Computed values

1. α-cristobalite SiO2(101) with 4.9 single silanols per nm², band of the O-H stretch of OH bonded to Ru and Si (one mode per cell) at the reacting site after the step O-H* + RuCp2 → O-Ru(C5H5)* + CpH, 1.6 nm² cell: PBEsol (remark: the product may have lower forms) bond length averaged over the stretching bonds 0.973 Å
2. Pd (Fm-3m), C diffusing interstitially, in 1 bar CH4 + 1 bar H2, dilute limit assumed, compound phases excluded: r2SCAN + harmonic transition-state theory (remark: this method missed its lab check on diffusivities; run without spin, though r2SCAN would give the crystal moments) log₁₀ of the permeability Φ (atoms m⁻¹ s⁻¹) at 100 °C -6.8, log₁₀ of the permeability Φ (atoms m⁻¹ s⁻¹) at 400 °C 8.7
3. amorphous In-Ga-Zn-O (In:Ga:Zn = 1:3:2), O atom (bonded to 1 Ga and 3 Zn at 1.87 to 2.43 Å), defect-free, melt-quenched sample 7: r2SCAN (remark: such values missed their lab check; a learned potential made the glass) ¹⁷O NMR quadrupolar coupling parameter C_Q 2.93 MHz, EFG asymmetry parameter η 0.12
4. gaseous styrene: ωB97M-V without VV10//ωB97X-D3(BJ) molecular dipole moment 0.15 D, mean static electronic polarizability ⟨α⟩ 14.8 Å³
5. SiO2 on Si(001) (model 4), Si dangling bond (backed by three O) (charge +1; 4.3 Å into the amorphous SiO2 from the interface; nearest its centre are Si at 0.0 Å, O at 1.6 Å and O at 1.6 Å) in a stack: PBEsol on HSE06 geometries (remark: atoms' shifts narrowly missed their lab check; one small model of the interface) defect-induced initial-state Si 2p CLS of a single atom at 0.0 Å from the centre of the defect 2.49 eV, defect-induced initial-state O 1s binding-energy shift averaged over 2 atoms 1.6 Å from the defect center (lower-valued of 2 site types at that distance) 1.53 eV, defect-induced initial-state O 1s binding-energy shift for one atom 1.6 Å from the defect center (higher-valued of 2 site types at that distance) 1.58 eV, defect-induced initial-state O 1s CLS of a single atom at 1.8 Å from the centre of the defect 3.18 eV, defect-induced initial-state Si 2p CLS of a single atom at 2.5 Å from the centre of the defect 1.77 eV, defect-induced initial-state Si 2p binding-energy shift averaged over 2 atoms 3.1 Å from the defect center 0.82 eV
6. wurtzite-type GaN with lutetium substituted on 16.7% of the cation sites, (0001) film, 0% biaxial strain, one Ga40Lu8N48 SQS, single-domain: LDA (remark: not checked against measurements) e33 1.28 C m⁻², e31 -0.53 C m⁻², e15 -0.31 C m⁻², e31,f -1.04 C m⁻²
7. amorphous InGaZnO4 with a low mass density of 5.53 g cm⁻³, Ga atom (bonded to 4 O; 3.86 Å from the defect) at an O vacancy (charge 0; the missing O was bonded to 1 In, 1 Ga and 1 Zn; nearest metals Zn at 2.2 Å, In at 2.2 Å, Ga at 2.6 Å, Zn at 3.2 Å and Zn at 3.3 Å): HSE06 on r2SCAN geometries (remark: such values missed their lab check; a learned potential made the glass; it may ionize in a larger cell) C_Q (e²qQ/h) of ⁷¹Ga 20.2 MHz
8. Al(hfac) adsorbed on Rh(111), hfac: hexafluoroacetylacetonate: rev-vdW-DF2 closest Al(ads)–Rh(surf) contact 2.46 Å, closest C(ads)–Rh(surf) contact 2.14 Å, closest O(ads)–Rh(surf) contact 2.18 Å, length of the longest Al-O bond within the adsorbed species 1.87 Å, length of the longest O-C bond within the adsorbed species 1.41 Å, maximum C–C bond distance in the adsorbate 1.53 Å
9. one Ir atom on free-standing pristine monolayer 1T-ZrS2: r2SCAN+rVV10 (remark: not checked against measurements; may not be converged) cross-layer diffusion barrier starting at the landing site 2.03 eV
10. InP (F-43m), hydrostatic tensile loading: r2SCAN lowest phonon frequency at 12% mean linear strain (small-supercell wavevectors, translational modes excluded, negative if imaginary) 1.76 THz
11. In-terminated InP(001)/Al2O3 heterostructure, O atom (bonded to 3 Al at 1.76 to 1.93 Å; 5.7 Å into the amorphous Al2O3 from the interface) in a stack: HSE06 ΔSCF (remark: atoms' shifts narrowly missed their lab check; one small model of the interface) O 1s core-level shift with respect to the mean binding energy in the a-Al2O3 interior -0.59 eV
12. glassy In2O3, H atom (neighbours In at 1.78 Å (which has 5 O), In at 2.16 Å (4 O); nearest O at 2.42 and 2.60 Å; H at 2.09 Å) at an O vacancy holding two H (charge 0; as two H on metals; the missing O was bonded to 4 In; nearest metals In at 1.8 Å, In at 2.4 Å, In at 2.5 Å, In at 3.1 Å and In at 3.7 Å): LAK on r2SCAN geometries (remark: such values missed their lab check, which had only other elements; a learned potential made the glass) ²H C_Q 0.054 MHz, EFG asymmetry parameter η 0.16
13. RuAl (Pm-3m), (111) surface plane, outer planes as cut: Ru/Al/Ru/Al at depths of 0.0/0.9/1.7/2.6 Å: RPBE//rev-vdW-DF2 (remark: not checked against measurements) specific surface energy (at mid-range chemical potentials) 3.01 J m⁻²
14. CHCO adsorbed on Ir(211): rev-vdW-DF2 net charge of the adsorbed species by Bader analysis -0.63 e, adsorption-induced work function shift Δφ for a surface area of 1.09 nm² per adsorbate -0.10 eV, highest harmonic wavenumber of the adsorbate 2981 1/cm
15. Ag (Fm-3m), Al on Ag's site at the top of the slip by 1/6[11-2] on (111): RPBE on r2SCAN geometries (remark: not checked against measurements) E_seg at the site nearest the fault plane, negative for binding 0.001 eV, ΔE_seg (most favorable site near the fault, negative = segregation favored) 0.004 eV
16. the gas-phase dissociative electron attachment e⁻ + SiMeI2 → SiI2 + CH3⁻: r2SCAN-D4//ωB97X-D3(BJ) (remark: not checked against measurements) minimum energy thermochemically required for the reaction at 0 K 2.29 eV
17. process H2CN(g) + e⁻ → HCN(g) + H⁺(g) + 2e⁻, parent molecule: methaniminyl radical: PBE0-D3(BJ)//ωB97X-D3(BJ) (remark: not checked against measurements) minimum energy thermochemically required for the reaction at 0 K 14.95 eV
18. Si-terminated HfSi(210) slab with Si2H6 adsorbed (bulk axes b < c < a): optB88-vdW//rev-vdW-DF2 (remark: the same calculation in rev-vdW-DF2 missed its lab check on binding energies) adsorption Gibbs free energy ΔG_ads(T, p) at T = 200 °C and p = 10 Pa, harmonic approximation -0.31 eV, adsorption Gibbs free energy ΔG_ads(T, p) at T = 300 °C and p = 10 Pa, harmonic approximation -0.04 eV, adsorption Gibbs free energy ΔG_ads(T, p) at T = 400 °C and p = 10 Pa, harmonic approximation 0.23 eV
19. amorphous In-Ga-Zn oxide (In:Ga:Zn = 1:1:2), Ga atom (bonded to 4 O at 1.81 to 1.90 Å), defect-free, quenched sample 6: r2SCAN (remark: such values missed their lab check; a learned potential made the glass) C_Q (e²qQ/h) of ⁷¹Ga -13.0 MHz, EFG asymmetry parameter η 0.54
20. Sn_Ga substitutional defect near the amorphous SiO2–amorphous InGaZnO4 interface, model 2, a-InGaZnO4 side of interface 1, d = 6.3 Å: TASK (remark: one site in one model; shallow levels aren't counted) stable defect charge from VBM to CBM of amorphous InGaZnO4 1 e
21. CF3COOH(ads) on bare α-phase MoO3(010), molecular adsorption, coverage 0.77 nm⁻²: r2SCAN+rVV10 deformation energy of the surface 0.06 eV, energy cost of distorting the adsorbate from its free geometry to its adsorbed geometry 0.03 eV, interaction energy between the deformed adsorbate and the deformed surface -0.61 eV, nonlocal vdW term of the adsorption energy -0.25 eV
22. amorphous Ga-Zn oxide (Ga:Zn = 5:1), O atom (bonded to 2 Ga and 1 Zn at 1.83 to 1.96 Å), defect-free, quenched sample 1: LAK on r2SCAN geometries (remark: such values missed their lab check; a learned potential made the glass) ¹⁷O NMR quadrupolar coupling parameter C_Q 4.53 MHz
23. isolated system of one neutral chromium atom and one neutral arsenic atom, lowest electronic state found, classical scattering, repulsive part of the potential, vs. center-of-mass energy: scalar-relativistic Hartree-Fock (remark: not checked against measurements) transport cross section at 100 eV 3.85 Å², transport cross section at 300 eV 2.34 Å², transport cross section at 1000 eV 1.17 Å², transport cross section at 3000 eV 0.590 Å²
24. free-standing HfO2 slab (parent phase: tetragonal P42/nmc, orientation: (001), cation layers: 8), indices referred to a 3.6 × 3.6 × 5.2 Å cell, in-plane lattice parameters optimized, as-cut areas used, clean surfaces: r2SCAN+rVV10 (remark: this method missed its lab check; the film left that phase as it relaxed, and what it became depends on the search) interlayer relaxation between cation layers 1 and 2 relative to the bulk (numbered from the surface, averaged over both faces) -5.4 %, interlayer relaxation between cation layers 2 and 3 relative to the bulk (numbered from the surface, averaged over both faces) 5.5 %, interlayer relaxation between cation layers 3 and 4 relative to the bulk (numbered from the surface, averaged over both faces) -6.0 %, interlayer relaxation between cation layers 4 and 5 relative to the bulk (numbered from the surface, averaged over both faces) 5.3 %
25. unsupported 6-cation-layer (001) slab cleaved from ferroelectric o-Hf0.5Zr0.5O2 (Pca21), polar axis c, Hf and Zr in alternate planes, at -1.5% biaxial strain, with 1 × (OH⁻ added on the positive face and H⁺ added on the negative face) per 26 Å² cell: r2SCAN+rVV10 (remark: not checked against measurements) interlayer separation Δz between cation planes 1 and 2 (plane 1 at the positive polar surface) 2.467 Å, interlayer separation Δz between cation planes 2 and 3 (plane 1 at the positive polar surface) 2.547 Å, interlayer separation Δz between cation planes 3 and 4 (plane 1 at the positive polar surface) 2.547 Å, interlayer separation Δz between cation planes 4 and 5 (plane 1 at the positive polar surface) 2.564 Å, interlayer separation Δz between cation planes 5 and 6 (plane 1 at the positive polar surface) 2.534 Å
26. isolated system of one neutral calcium atom and one neutral tantalum atom, lowest state found, referenced to the free atoms: scalar-relativistic ωB97M-V (remark: not checked against measurements; lacks spin-orbit coupling, which matters here) V(r = 1.6 Å) 11.67 eV, V(r = 1.8 Å) 5.120 eV, V(r = 2 Å) 2.587 eV, V(r = 2.2 Å) 1.295 eV, V(r = 2.4 Å) 0.507 eV
27. amorphous In-Ga-Zn-O (In:Ga:Zn = 1:2:1), Zn atom (bonded to 4 O at 1.92 to 2.04 Å), defect-free, melt-quenched sample 3: r2SCAN (remark: such values missed their lab check; a learned potential made the glass) C_Q(⁶⁷Zn) 15.7 MHz, EFG asymmetry parameter η 0.76
28. TiSi2 (Fddd), one Cl atom captured by the Si monovacancy: PBEsol on rescaled r2SCAN geometries (remark: not checked against measurements) log10 of the vacancy-to-host-atom ratio at which half of the chlorine is trapped at 100 °C -72.7, log10 of the vacancy-to-host-atom ratio at which half of the chlorine is trapped at 400 °C -40.3, log10 of the vacancy-to-host-atom ratio at which half of the chlorine is trapped at 800 °C -25.3
29. gas-phase transition state en route from MoOCl4 and SiH2Cl2 to the addition product Mo(SiH2ClO)Cl5, on the S = 0 spin surface: ωB97X-D3(BJ) bond-breaking Si···Cl distance 2.32 Å, MBO of the breaking Si–Cl bond 0.65, length of the developing molybdenum–chlorine bond 2.55 Å, forming-bond Mo-Cl Mayer BO 0.62, length of the developing silicon–oxygen bond 1.87 Å, forming-bond Si-O Mayer BO 0.60
30. Ru(PF2)(PF3)2* dissociation into Ru(PF2)(PF3)* and PF3* on Ru(0001): r2SCAN+rVV10//rev-vdW-DF2 (remark: the same calculation in rev-vdW-DF2 missed its lab check; an earlier saddle may be higher) intrinsic activation energy of the surface step, from the adsorbed reactant 0.31 eV
31. a free-standing (01-12) film of 8 cation layers cut from α (corundum, R-3c) Al2O3, indexed on a 4.8 × 4.8 × 13.0 Å cell, with 1 NH3 taken up on each face per 24 Å² cell: r2SCAN+rVV10 (remark: the same calculation in HSE06 missed its lab check; sensitive to the arrangement of H; the k-mesh can miss a band edge) depth of the bulk valence band maximum below the average of the two surface vacuum levels 4.74 eV
32. (2×1) Si(100) with Cl on every dimer atom, one each, etch step (*Si)2(*SiCl)SiCl → the surface without it + SiCl2(g) (SiCl2 leaving, with its neighbour's Cl), lateral cell area of 1.18 nm²: r2SCAN+rVV10 r(Si-Cl) at the TS, bond formed 2.08 Å, Si-Cl separation at the saddle point (bond broken in the reaction) 3.44 Å, Si-Si distance at the transition state (a bond that the reaction breaks, shortest of 3) 3.01 Å, Si-Si distance at the transition state (a bond that the reaction breaks, longest of 3) 4.29 Å, lower limit of the imaginary vibrational frequency at the transition state 25 1/cm